First-principles data

* α-Al2O3 (R-3c), Ca on Al's site next to Zr on Al's site, charge +2, spin 1, about C1 symmetry: HSE06 hybrid DFT summed spin population Σρ(Al) -0.03 electrons, summed spin population Σρ(Ca) 0.03 electrons, summed spin population Σρ(O) 2.00 electrons, summed spin population Σρ(Zr) 0.00 electrons
* wurtzite AlN (P63mc), Y on Al's site next to a vacancy of N, charge -2, spin 1/2, about Cs symmetry: PBEsol on HSE06 geometries summed spin population Σρ(Al) 0.51 electrons, summed spin population Σρ(N) 0.26 electrons, summed spin population Σρ(Y) 0.24 electrons